DFT results

Task: estimate the HSE03 result for a (11-20)-oriented BeZn3S3Se surface [#156] (9.4 Å film).
Answer: calculated smallest valence-to-conduction band gap at the same k-point 3.435 eV

Task: estimate the PBE+D3(BJ) result for a sheet of In2SeS [P-3m1] (1 layer) (remark: doubtful).
Answer: CBM depth below vacuum 4.54 eV